Relaxed structures from a DFT study of interstitial P in GaP (F-43m)

They can include metastable forms and reference structures, such as a clean host or a free molecule. Learned potentials proposed many of the starting structures, and made any amorphous part.

A periodic cell (Ga108P109, charge -1), relaxed in HSE06:
217
Lattice="0 0 16.3558 0 16.3559 0 -16.3559 0 0" pbc="T T T"
Ga -16.353 0.001 -0.001
Ga -8.179 2.728 0.004
Ga -16.347 5.458 0.002
Ga -10.902 5.451 0.001
Ga -5.458 5.451 0.003
Ga -13.622 8.175 0.009
Ga -8.18 8.175 0
Ga -10.899 10.898 0.009
Ga -2.731 13.623 0
P -14.981 1.376 1.343
P -4.098 1.376 1.342
P -1.37 4.113 1.337
P -1.35 9.47 1.292
P -4.102 12.246 1.344
P -14.979 12.256 1.339
P -12.218 14.98 1.314
P -6.84 14.993 1.335
P -9.536 1.365 1.367
P -12.261 4.089 1.365
P -6.819 4.09 1.366
P -14.984 6.815 1.371
P -9.542 6.814 1.365
P -4.098 6.808 1.364
P -12.265 9.54 1.372
P -6.823 9.533 1.368
P -9.546 12.26 1.377
P -1.363 14.99 1.356
Ga -13.56 0.002 2.64
Ga -2.74 10.788 2.62
Ga -2.729 0.013 2.7
Ga -10.899 2.728 2.731
Ga -5.452 2.726 2.726
Ga -16.349 2.771 2.677
Ga -13.62 5.453 2.73
Ga -8.182 5.451 2.729
Ga -2.727 5.455 2.727
Ga -16.349 8.182 2.732
Ga -10.902 8.178 2.731
Ga -5.463 8.166 2.73
Ga -13.631 10.908 2.733
Ga -8.179 10.899 2.735
Ga -16.345 13.615 2.707
Ga -10.913 13.624 2.74
Ga -5.495 13.617 2.682
Ga -8.175 16.353 2.731
P -1.372 12.116 3.914
P -1.389 1.454 4.009
P -14.909 15.028 3.964
P -4.164 15.023 3.999
P -12.263 1.362 4.077
P -6.809 1.363 4.095
P -14.989 4.092 4.084
P -9.539 4.09 4.092
P -4.097 4.096 4.091
P -12.264 6.818 4.093
P -6.827 6.811 4.093
P -1.363 6.818 4.088
P -9.549 9.544 4.096
P -4.101 9.524 4.075
P -14.998 9.557 4.103
P -12.294 12.281 4.111
P -6.813 12.257 4.09
P -9.539 14.99 4.092
Ga -2.759 13.56 5.132
Ga -16.283 0.135 5.241
Ga -16.351 5.458 5.448
Ga -2.727 8.185 5.449
Ga -10.909 16.354 5.45
Ga -13.631 2.72 5.451
Ga -8.178 2.724 5.454
Ga -2.728 2.743 5.455
Ga -10.903 5.453 5.453
Ga -5.459 5.456 5.456
Ga -13.63 8.187 5.451
Ga -8.181 8.183 5.456
Ga -10.917 10.912 5.455
Ga -5.424 10.915 5.47
Ga -0.024 10.941 5.458
Ga -8.169 13.628 5.453
Ga -13.698 13.658 5.463
Ga -5.447 16.35 5.465
P -0.825 14.532 5.887
P -15.01 1.362 6.803
P -9.541 1.359 6.815
P -4.072 1.362 6.825
P -12.265 4.087 6.809
P -6.817 4.087 6.82
P -1.363 4.102 6.815
P -14.99 6.819 6.815
P -9.541 6.815 6.814
P -4.092 6.819 6.815
P -12.271 9.544 6.823
P -6.812 9.543 6.807
P -1.363 9.543 6.815
P -9.541 12.269 6.815
P -4.025 12.314 6.756
P -12.276 14.99 6.809
P -6.806 14.989 6.821
P -15.057 12.315 6.875
P -1.894 14.531 7.731
Ga -16.354 2.743 8.174
Ga -10.904 2.724 8.176
Ga -5.451 2.72 8.179
Ga -13.623 5.456 8.173
Ga -8.18 5.454 8.177
Ga -2.731 5.458 8.181
Ga -10.901 8.184 8.174
Ga -5.452 8.187 8.179
Ga 0.001 8.185 8.18
Ga -13.658 10.917 8.161
Ga -8.164 10.912 8.174
Ga -2.702 10.939 8.174
Ga -10.913 13.628 8.177
Ga -5.383 13.658 8.168
Ga -13.636 16.349 8.165
Ga -8.173 16.353 8.18
Ga -2.797 0.13 8.384
Ga -16.324 13.554 8.501
P -12.273 1.363 9.534
P -14.984 4.096 9.538
P -9.543 4.09 9.538
P -4.092 4.091 9.545
P -12.255 6.811 9.536
P -6.818 6.817 9.537
P -1.364 6.818 9.542
P -9.533 9.544 9.533
P -4.084 9.555 9.527
P -12.269 12.258 9.541
P -6.787 12.281 9.518
P -9.543 14.99 9.538
P -6.818 1.361 9.553
P -1.337 1.451 9.618
P -14.982 9.524 9.555
P -14.92 15.022 9.63
P -1.355 12.112 9.719
P -4.169 15.026 9.663
Ga -16.352 0.012 10.93
Ga -13.629 2.726 10.904
Ga -8.183 2.728 10.899
Ga -10.9 5.451 10.901
Ga -5.461 5.452 10.9
Ga 0.001 5.454 10.902
Ga -13.619 8.166 10.899
Ga -8.18 8.178 10.899
Ga -2.733 8.181 10.899
Ga -10.902 10.899 10.895
Ga -5.451 10.908 10.897
Ga -13.588 13.617 10.948
Ga -8.169 13.624 10.89
Ga -2.735 13.614 10.924
Ga -10.908 16.353 10.899
Ga -5.519 0 10.989
Ga -2.732 2.768 10.95
Ga -16.341 10.787 11.013
P -14.984 1.376 12.288
P -9.546 1.364 12.262
P -4.1 1.375 12.286
P -12.263 4.09 12.263
P -6.821 4.089 12.265
P -1.357 4.111 12.291
P -14.984 6.807 12.266
P -9.54 6.814 12.265
P -4.098 6.814 12.259
P -12.259 9.533 12.261
P -6.817 9.54 12.259
P -1.376 9.468 12.34
P -14.98 12.246 12.287
P -9.536 12.26 12.253
P -4.103 12.256 12.291
P -12.242 14.993 12.294
P -6.863 14.98 12.314
P -1.363 14.99 12.274
Ga -13.622 0.002 13.639
Ga -8.202 0.003 13.644
Ga -2.729 0.001 13.631
Ga -16.352 2.735 13.643
Ga -10.902 2.728 13.625
Ga -5.46 2.734 13.638
Ga -13.623 5.451 13.627
Ga -8.18 5.451 13.629
Ga -2.734 5.457 13.627
Ga -10.902 8.175 13.629
Ga -5.46 8.175 13.621
Ga -13.613 10.891 13.636
Ga -8.182 10.898 13.621
Ga -2.734 10.89 13.645
Ga -16.351 13.623 13.63
Ga -10.885 13.621 13.631
Ga -5.466 13.62 13.646
Ga -16.346 8.134 13.662
P -12.255 1.368 14.994
P -6.826 1.367 14.991
P -1.363 1.365 14.993
P -14.984 4.099 14.995
P -9.541 4.089 14.993
P -4.098 4.099 14.99
P -12.263 6.814 14.994
P -6.819 6.813 14.992
P -1.363 6.781 14.993
P -14.979 9.524 14.99
P -9.541 9.537 14.993
P -4.102 9.524 14.996
P -12.248 12.255 14.988
P -6.834 12.255 14.997
P -1.363 12.26 14.993
P -14.988 14.99 14.993
P -9.541 14.988 14.992
P -4.093 14.99 14.993
Ga -10.879 0.003 16.34
Ga -5.46 0.002 16.346
Ga -13.621 2.734 16.347
Ga -2.73 2.735 16.342
Ga -2.735 8.135 16.324
Ga -16.347 10.891 16.341
Ga -5.469 10.891 16.35
Ga -13.615 13.62 16.34
Ga -8.198 13.621 16.354

A periodic cell (Ga108P109, charge +1), relaxed in HSE06:
217
Lattice="0 0 16.3558 0 16.3559 0 -16.3559 0 0" pbc="T T T"
Ga -13.617 2.726 0.004
Ga -8.187 2.74 0.005
Ga -5.466 5.461 0.005
Ga -5.452 10.891 0.004
Ga -5.53 0.069 0.13
Ga -2.796 2.805 0.13
Ga -16.241 0.004 0.168
Ga -2.73 13.515 0.168
P -14.988 6.808 1.349
P -9.534 12.262 1.349
P -9.542 1.364 1.359
P -4.109 1.383 1.45
P -12.261 4.098 1.355
P -6.821 4.095 1.369
P -1.352 4.121 1.411
P -9.545 6.819 1.358
P -4.09 6.816 1.359
P -12.264 9.538 1.352
P -6.824 9.535 1.355
P -1.359 9.539 1.357
P -14.994 12.268 1.363
P -12.265 14.989 1.357
P -6.847 14.982 1.411
P -1.347 14.977 1.431
P -14.907 1.395 1.458
P -4.121 12.181 1.458
Ga -8.202 0.005 2.748
Ga -10.901 2.732 2.719
Ga -13.623 5.458 2.72
Ga -8.187 5.461 2.726
Ga -2.731 5.476 2.748
Ga -16.347 8.174 2.711
Ga -10.906 8.18 2.723
Ga -5.458 8.175 2.719
Ga -13.624 10.898 2.715
Ga -8.184 10.897 2.72
Ga -10.9 13.621 2.711
Ga -16.343 2.739 2.76
Ga -5.481 2.755 2.776
Ga -2.713 10.849 2.774
Ga -16.335 13.609 2.771
Ga -5.466 13.617 2.76
Ga -13.575 16.343 2.774
Ga -2.719 16.349 2.77
P -12.235 1.371 4.106
P -6.837 1.367 4.107
P -1.353 1.369 4.106
P -14.977 4.106 4.099
P -9.546 4.095 4.085
P -4.093 4.111 4.107
P -12.264 6.816 4.086
P -6.821 6.82 4.085
P -1.352 6.823 4.085
P -14.982 9.53 4.075
P -9.542 9.538 4.086
P -4.097 9.509 4.106
P -1.355 12.241 4.107
P -12.256 12.256 4.075
P -6.832 12.251 4.099
P -14.967 14.985 4.107
P -9.549 14.982 4.085
P -4.095 14.983 4.106
Ga -13.612 2.736 5.448
Ga -16.343 5.469 5.448
Ga -2.724 8.156 5.447
Ga -5.462 10.886 5.448
Ga -8.195 13.617 5.448
Ga -10.882 16.354 5.447
Ga -16.337 -0.001 5.452
Ga -5.465 -0.001 5.451
Ga -8.195 2.736 5.458
Ga -2.725 2.739 5.451
Ga -10.904 5.456 5.452
Ga -5.462 5.469 5.458
Ga -13.624 8.176 5.451
Ga -8.182 8.178 5.452
Ga -16.339 10.878 5.451
Ga -10.902 10.898 5.451
Ga -13.604 13.613 5.451
Ga -2.725 13.611 5.452
P -14.97 1.367 6.801
P -9.555 1.371 6.814
P -4.094 1.368 6.799
P -12.261 4.094 6.821
P -6.829 4.103 6.807
P -1.358 4.109 6.798
P -14.984 6.818 6.821
P -9.542 6.816 6.816
P -4.097 6.829 6.814
P -12.262 9.536 6.815
P -6.82 9.535 6.821
P -1.349 9.499 6.791
P -14.969 12.243 6.799
P -4.093 12.244 6.801
P -9.544 12.258 6.821
P -12.225 14.979 6.791
P -6.835 14.988 6.798
P -1.352 14.982 6.798
Ga -13.566 0.005 8.12
Ga -5.462 2.736 8.147
Ga -16.334 2.751 8.136
Ga -2.717 5.482 8.15
Ga -2.731 10.84 8.12
Ga -16.336 13.61 8.137
Ga -5.477 13.608 8.135
Ga -8.209 16.347 8.15
Ga -2.723 16.352 8.133
Ga -10.906 2.732 8.188
Ga -13.623 5.455 8.181
Ga -8.184 5.458 8.184
Ga -16.346 8.17 8.189
Ga -10.902 8.176 8.18
Ga -5.458 8.18 8.188
Ga -13.619 10.893 8.185
Ga -8.181 10.897 8.181
Ga -10.897 13.62 8.189
P -1.335 12.174 9.438
P -14.9 14.965 9.438
P -12.266 1.363 9.545
P -6.861 1.38 9.481
P -1.351 1.379 9.473
P -14.992 4.089 9.539
P -9.542 4.094 9.549
P -4.106 4.135 9.481
P -12.264 6.814 9.545
P -6.82 6.816 9.549
P -1.362 6.811 9.548
P -14.984 9.534 9.549
P -9.541 9.537 9.545
P -4.089 9.54 9.545
P -12.26 12.258 9.549
P -6.815 12.266 9.539
P -9.538 14.991 9.548
P -4.105 14.981 9.473
Ga -16.229 0.025 10.705
Ga -2.752 13.502 10.705
Ga -2.708 2.8 10.78
Ga -5.526 16.338 10.78
Ga -13.638 2.725 10.907
Ga -8.183 2.726 10.904
Ga -16.353 5.445 10.907
Ga -10.908 5.453 10.91
Ga -5.452 5.457 10.904
Ga -13.624 8.171 10.911
Ga -8.179 8.182 10.91
Ga -2.724 8.178 10.906
Ga -16.345 10.899 10.907
Ga -10.897 10.898 10.911
Ga -5.451 10.911 10.907
Ga -13.625 13.619 10.907
Ga -8.171 13.627 10.907
Ga -10.904 16.354 10.906
P -1.187 14.816 11.842
P -4.197 1.471 12.054
P -15.014 1.331 12.251
P -9.539 1.363 12.268
P -12.273 4.083 12.269
P -6.802 4.075 12.268
P -1.386 4.071 12.258
P -14.997 6.807 12.272
P -9.54 6.814 12.27
P -4.089 6.813 12.268
P -12.269 9.542 12.271
P -6.809 9.547 12.269
P -1.361 9.543 12.267
P -15.017 12.291 12.28
P -9.533 12.271 12.272
P -4.058 12.288 12.251
P -12.269 14.991 12.267
P -6.797 15.016 12.258
Ga -2.673 16.302 12.682
Ga -8.179 0.002 13.63
Ga -10.905 2.726 13.63
Ga -0.055 2.669 13.612
Ga -13.651 5.428 13.634
Ga -8.175 5.449 13.626
Ga -2.728 5.453 13.63
Ga -10.905 8.179 13.63
Ga -5.452 8.178 13.63
Ga 0 8.178 13.63
Ga -13.64 10.914 13.619
Ga -8.154 10.925 13.634
Ga -2.72 10.904 13.632
Ga -10.904 13.63 13.63
Ga -5.394 13.685 13.612
Ga -0.059 13.689 13.64
Ga -13.63 16.35 13.632
Ga -5.452 2.726 13.667
P -2.168 15.798 14.784
P -12.268 1.362 14.989
P -6.818 1.362 15.006
P -15.034 4.039 14.989
P -9.543 4.093 14.988
P -4.088 4.092 15.006
P -12.278 6.806 14.985
P -6.819 6.817 14.988
P -1.364 6.81 14.99
P -14.996 9.547 14.988
P -4.088 9.542 14.989
P -9.532 9.552 14.985
P -12.273 12.27 14.988
P -6.765 12.308 14.989
P -1.392 12.286 15.006
P -15.012 15.022 15.006
P -9.537 14.993 14.99
P -1.342 1.416 15.277
P -4.141 14.972 15.277
Ga -13.63 8.18 16.347
Ga -10.906 10.904 16.347
Ga -0.002 10.912 16.349
Ga -13.638 13.631 16.349
Ga -10.903 -0.001 16.353
Ga -0.005 5.447 16.353
Ga -10.904 5.46 16.351
Ga -8.186 8.178 16.351
Ga -2.726 8.177 16.353
Ga -8.173 13.635 16.353

A periodic cell (Ga108P109, net moment 1 μB), relaxed in HSE06:
217
Lattice="0 0 16.3558 0 16.3559 0 -16.3559 0 0" pbc="T T T"
Ga -13.622 2.725 0.002
Ga -8.181 2.738 0.001
Ga -5.464 5.46 0
Ga -16.27 0.007 0.143
Ga -2.792 2.795 0.113
Ga -5.539 0.079 0.16
Ga -2.713 13.515 0.193
P -14.987 6.808 1.347
P -12.26 9.54 1.349
P -6.818 9.544 1.348
P -9.526 12.267 1.342
P -14.919 1.387 1.446
P -9.541 1.365 1.36
P -12.262 4.097 1.353
P -6.82 4.097 1.37
P -1.354 4.115 1.403
P -9.543 6.822 1.355
P -4.089 6.816 1.358
P -1.357 9.539 1.357
P -14.993 12.269 1.364
P -12.265 14.99 1.355
P -6.856 14.981 1.422
P -1.335 14.977 1.442
P -4.107 1.396 1.459
P -4.117 12.173 1.465
Ga -10.901 2.732 2.717
Ga -13.623 5.457 2.718
Ga -8.185 5.463 2.724
Ga -2.729 5.471 2.742
Ga -16.346 8.174 2.709
Ga -10.904 8.182 2.721
Ga -5.457 8.18 2.713
Ga -13.622 10.9 2.712
Ga -8.18 10.9 2.715
Ga -10.895 13.623 2.705
Ga -8.207 0.004 2.754
Ga -16.343 2.735 2.753
Ga -5.478 2.762 2.781
Ga -2.714 10.845 2.779
Ga -16.329 13.611 2.777
Ga -5.461 13.616 2.758
Ga -13.582 16.345 2.766
Ga -2.717 16.348 2.77
P -12.24 1.371 4.101
P -6.836 1.369 4.108
P -1.352 1.37 4.107
P -14.978 4.104 4.096
P -9.545 4.097 4.083
P -4.091 4.115 4.112
P -12.263 6.817 4.085
P -6.82 6.825 4.081
P -1.351 6.818 4.08
P -14.979 9.53 4.073
P -9.539 9.541 4.084
P -4.097 9.505 4.111
P -1.353 12.24 4.11
P -12.25 12.257 4.072
P -6.831 12.251 4.099
P -14.962 14.987 4.113
P -9.553 14.982 4.09
P -4.094 14.984 4.108
Ga -10.89 -0.001 5.445
Ga -13.615 2.734 5.447
Ga -16.344 5.465 5.448
Ga -2.723 8.147 5.444
Ga -16.338 -0.001 5.457
Ga -5.463 0.001 5.455
Ga -8.195 2.738 5.459
Ga -2.724 2.737 5.456
Ga -10.903 5.456 5.452
Ga -5.461 5.475 5.458
Ga -13.623 8.177 5.45
Ga -8.179 8.182 5.452
Ga -16.336 10.878 5.452
Ga -10.898 10.9 5.45
Ga -5.46 10.889 5.451
Ga -13.597 13.614 5.451
Ga -8.192 13.619 5.451
Ga -2.722 13.612 5.456
P -14.97 1.368 6.804
P -9.561 1.373 6.808
P -4.092 1.368 6.804
P -12.262 4.094 6.819
P -6.828 4.109 6.804
P -1.356 4.108 6.801
P -14.983 6.816 6.819
P -9.54 6.818 6.815
P -4.095 6.828 6.817
P -12.259 9.537 6.814
P -6.819 9.537 6.823
P -1.345 9.489 6.783
P -14.962 12.243 6.796
P -4.093 12.246 6.803
P -9.542 12.259 6.823
P -12.224 14.98 6.795
P -6.832 14.988 6.802
P -1.352 14.983 6.802
Ga -13.571 0 8.127
Ga -16.34 2.743 8.145
Ga -5.461 2.742 8.147
Ga -2.727 10.83 8.11
Ga -16.329 13.61 8.138
Ga -5.463 13.62 8.149
Ga -2.726 16.347 8.149
Ga -8.213 16.351 8.144
Ga -10.908 2.732 8.188
Ga -13.624 5.453 8.182
Ga -8.182 5.46 8.184
Ga -2.72 5.476 8.156
Ga -16.345 8.168 8.189
Ga -10.899 8.179 8.181
Ga -5.456 8.18 8.19
Ga -13.616 10.894 8.186
Ga -8.174 10.903 8.187
Ga -10.895 13.622 8.192
P -1.324 12.155 9.414
P -14.911 14.974 9.446
P -12.267 1.363 9.546
P -6.873 1.39 9.463
P -1.352 1.379 9.483
P -14.991 4.088 9.54
P -9.546 4.098 9.547
P -4.098 4.125 9.489
P -12.262 6.815 9.543
P -1.36 6.81 9.549
P -14.979 9.53 9.548
P -9.538 9.54 9.546
P -4.087 9.539 9.543
P -6.808 12.27 9.545
P -9.535 14.993 9.548
P -4.101 14.984 9.497
P -6.818 6.816 9.551
P -12.259 12.26 9.552
Ga -16.255 0.019 10.737
Ga -2.709 13.494 10.708
Ga -5.524 0.03 10.793
Ga -2.714 2.777 10.812
Ga -10.902 -0.001 10.907
Ga -13.64 2.722 10.911
Ga -8.183 2.729 10.898
Ga -16.353 5.443 10.911
Ga -5.449 5.45 10.903
Ga -10.908 5.455 10.911
Ga -13.621 8.171 10.911
Ga -8.175 8.185 10.913
Ga -2.722 8.179 10.907
Ga -16.341 10.901 10.901
Ga -10.892 10.904 10.914
Ga -5.44 10.915 10.915
Ga -13.634 13.622 10.906
Ga -8.162 13.637 10.916
P -1.185 14.819 11.854
P -4.178 1.471 12.074
P -4.042 12.287 12.242
P -15.015 1.335 12.254
P -9.537 1.366 12.269
P -12.273 4.084 12.269
P -6.807 4.078 12.269
P -1.381 4.072 12.26
P -14.993 6.808 12.272
P -9.54 6.817 12.269
P -4.088 6.812 12.268
P -12.264 9.544 12.27
P -1.357 9.544 12.266
P -6.807 9.551 12.271
P -15.017 12.289 12.282
P -9.527 12.274 12.274
P -12.27 14.992 12.267
P -6.794 15.034 12.251
Ga -3.066 15.907 12.647
Ga -8.174 0.001 13.63
Ga -10.904 2.726 13.63
Ga -5.443 2.713 13.642
Ga -0.07 2.654 13.614
Ga -13.652 5.426 13.637
Ga -8.174 5.45 13.623
Ga -2.728 5.447 13.63
Ga -10.899 8.185 13.631
Ga -5.449 8.181 13.629
Ga 0.001 8.179 13.629
Ga -13.639 10.916 13.615
Ga -8.13 10.948 13.644
Ga -2.721 10.908 13.63
Ga -10.901 13.633 13.629
Ga -0.074 13.699 13.627
Ga -5.283 13.797 13.582
Ga -13.635 16.35 13.632
P -2.2 15.809 14.719
P -12.268 1.362 14.989
P -6.812 1.362 15.007
P -15.037 4.035 14.986
P -9.542 4.094 14.989
P -4.094 4.089 15.001
P -12.275 6.809 14.983
P -6.819 6.819 14.987
P -1.363 6.811 14.99
P -14.994 9.548 14.988
P -4.087 9.546 14.99
P -9.523 9.563 14.98
P -12.272 12.272 14.986
P -1.392 12.289 15.009
P -6.723 12.35 14.955
P -15.018 15.02 15.002
P -9.533 14.994 14.991
P -1.364 1.4 15.247
P -4.125 14.982 15.368
Ga -0.003 5.444 16.35
Ga -10.903 5.461 16.349
Ga -13.629 8.181 16.345
Ga -8.183 8.184 16.348
Ga -10.901 10.908 16.343
Ga -5.458 10.913 16.343
Ga -0.004 10.916 16.345
Ga -13.642 13.636 16.343
Ga -8.153 13.627 16.336
Ga -10.901 -0.001 16.352
Ga -2.726 8.18 16.352

A periodic cell (Ga108P109, charge +1), relaxed in HSE06:
217
Lattice="0 0 16.3558 0 16.3559 0 -16.3559 0 0" pbc="T T T"
Ga -8.172 2.734 -0.001
Ga -5.451 5.455 0
P -14.976 1.377 1.341
P -1.36 4.102 1.348
P -1.35 9.514 1.33
P -14.981 12.264 1.349
P -12.216 14.986 1.312
P -1.353 14.996 1.346
P -9.53 1.368 1.357
P -4.083 1.363 1.363
P -12.258 4.093 1.354
P -6.808 4.091 1.363
P -14.984 6.815 1.355
P -9.536 6.816 1.358
P -4.086 6.814 1.359
P -12.261 9.541 1.356
P -6.812 9.538 1.359
P -9.534 12.262 1.355
P -4.088 12.263 1.353
P -6.814 14.995 1.357
Ga -13.537 0.027 2.632
Ga -8.173 0.003 2.722
Ga -2.705 0 2.706
Ga -10.885 2.739 2.715
Ga -5.447 2.728 2.725
Ga -16.338 2.755 2.692
Ga -13.618 5.457 2.714
Ga -8.171 5.455 2.72
Ga -2.722 5.456 2.72
Ga -16.348 8.172 2.717
Ga -10.898 8.179 2.718
Ga -5.453 8.17 2.718
Ga -13.621 10.903 2.717
Ga -8.177 10.899 2.715
Ga -2.733 10.85 2.667
Ga -10.888 13.63 2.713
Ga -5.461 13.622 2.71
Ga -16.326 13.651 2.695
P -1.346 12.207 4.006
P -14.877 15.032 3.97
P -12.245 1.377 4.072
P -6.808 1.363 4.088
P -1.364 1.404 4.053
P -14.983 4.099 4.08
P -9.53 4.095 4.083
P -4.085 4.093 4.086
P -12.259 6.815 4.08
P -6.812 6.814 4.085
P -1.359 6.818 4.083
P -14.985 9.539 4.08
P -9.535 9.538 4.081
P -4.092 9.533 4.079
P -12.253 12.264 4.076
P -6.819 12.263 4.083
P -9.534 14.995 4.083
P -4.094 15.01 4.078
Ga -16.157 0.184 5.276
Ga -2.893 13.408 5.277
Ga -10.891 0.011 5.439
Ga -8.174 2.73 5.449
Ga -13.591 2.76 5.434
Ga -16.347 5.461 5.442
Ga -10.893 5.458 5.444
Ga -5.451 5.456 5.45
Ga -13.622 8.172 5.443
Ga -8.188 8.164 5.444
Ga -2.728 8.174 5.443
Ga -10.892 10.902 5.443
Ga -5.504 10.851 5.438
Ga -0.001 10.885 5.444
Ga -8.179 13.628 5.447
Ga -13.598 13.655 5.416
Ga -5.465 0 5.466
Ga -2.717 2.748 5.455
P -0.639 14.532 6.086
P -14.946 1.417 6.825
P -9.537 1.369 6.812
P -4.118 1.404 6.808
P -12.249 4.106 6.813
P -6.823 4.102 6.811
P -1.36 4.107 6.812
P -14.988 6.819 6.81
P -9.539 6.809 6.812
P -4.088 6.818 6.812
P -12.24 9.52 6.801
P -6.841 9.514 6.821
P -1.361 9.535 6.81
P -14.922 12.218 6.789
P -4.164 12.208 6.825
P -9.538 12.266 6.811
P -12.251 14.997 6.804
P -6.825 14.996 6.819
P -2.085 14.531 7.536
Ga -13.604 0.005 8.16
Ga -8.184 0.01 8.183
Ga -10.899 2.732 8.175
Ga -5.479 2.755 8.189
Ga 0.001 2.757 8.172
Ga -13.623 5.458 8.173
Ga -8.181 5.457 8.18
Ga -2.729 5.461 8.181
Ga -16.349 8.175 8.178
Ga -10.89 8.167 8.178
Ga -5.454 8.172 8.179
Ga -13.578 10.861 8.182
Ga -8.184 10.901 8.179
Ga -2.727 10.885 8.171
Ga -10.896 13.63 8.175
Ga -5.477 13.651 8.201
Ga -16.181 13.425 8.346
Ga -2.895 0.184 8.371
P -12.263 1.366 9.538
P -14.987 4.099 9.54
P -9.545 4.097 9.54
P -4.092 4.099 9.544
P -12.264 6.817 9.538
P -6.816 6.816 9.543
P -1.361 6.819 9.54
P -14.987 9.538 9.54
P -9.541 9.54 9.541
P -4.091 9.539 9.542
P -12.258 12.267 9.539
P -6.822 12.264 9.546
P -14.979 15.018 9.549
P -9.541 14.995 9.54
P -6.831 1.377 9.551
P -1.347 1.418 9.581
P -1.382 12.218 9.606
P -4.201 15.032 9.65
Ga -10.899 0.004 10.904
Ga -0.011 0.005 10.923
Ga -13.627 2.73 10.9
Ga -8.19 2.74 10.909
Ga -2.738 2.761 10.936
Ga -16.354 5.458 10.904
Ga -10.905 5.457 10.903
Ga -5.458 5.457 10.909
Ga -13.625 8.175 10.903
Ga -8.178 8.179 10.905
Ga -2.728 8.172 10.905
Ga -16.345 10.861 10.949
Ga -10.9 10.9 10.906
Ga -5.455 10.903 10.906
Ga -13.613 13.626 10.914
Ga -8.187 13.63 10.909
Ga -2.755 13.655 10.929
Ga -5.54 0.027 10.991
P -14.989 1.366 12.265
P -9.543 1.369 12.268
P -4.099 1.377 12.282
P -12.266 4.093 12.261
P -6.817 4.093 12.27
P -1.359 4.106 12.279
P -14.989 6.817 12.263
P -9.54 6.817 12.265
P -4.091 6.815 12.268
P -12.265 9.539 12.262
P -6.815 9.541 12.266
P -1.37 9.52 12.287
P -14.988 12.267 12.269
P -9.542 12.263 12.266
P -4.096 12.264 12.274
P -12.26 14.997 12.267
P -6.86 14.986 12.311
P -1.368 14.997 12.276
Ga -13.624 0.004 13.628
Ga -8.197 0.01 13.65
Ga -2.732 0.011 13.636
Ga -16.352 2.732 13.629
Ga -10.902 2.735 13.625
Ga -5.456 2.739 13.642
Ga -13.624 5.457 13.623
Ga -8.178 5.457 13.63
Ga -2.728 5.458 13.634
Ga -16.349 8.167 13.637
Ga -10.901 8.179 13.627
Ga -5.454 8.179 13.629
Ga -13.621 10.9 13.627
Ga -8.177 10.902 13.628
Ga -2.728 10.902 13.635
Ga -16.352 13.63 13.631
Ga -10.9 13.628 13.627
Ga -5.458 13.63 13.639
P -12.259 1.368 14.984
P -6.815 1.368 14.997
P -1.36 1.369 14.99
P -14.987 4.097 14.982
P -9.537 4.092 14.99
P -4.088 4.095 14.997
P -12.262 6.817 14.987
P -6.813 6.816 14.992
P -1.36 6.809 14.989
P -14.986 9.54 14.986
P -9.538 9.54 14.989
P -4.09 9.538 14.992
P -12.261 12.263 14.985
P -6.816 12.262 14.993
P -1.36 12.266 14.989
P -14.987 14.995 14.986
P -9.538 14.989 14.99
P -4.089 14.995 14.993
Ga -16.344 0.01 16.343
Ga -10.877 0.01 16.331
Ga -13.619 2.74 16.338
Ga -16.348 5.457 16.346
Ga -10.898 5.457 16.349
Ga -13.623 8.179 16.349
Ga -2.727 8.163 16.339
Ga -16.349 10.901 16.343
Ga -10.899 10.902 16.35
Ga -13.618 13.63 16.34
Ga -2.725 13.628 16.348
Ga -5.45 0.003 16.354
Ga -2.723 2.73 16.353
Ga -8.176 8.178 16.351
Ga -5.456 10.899 16.35
Ga -8.175 13.627 16.352
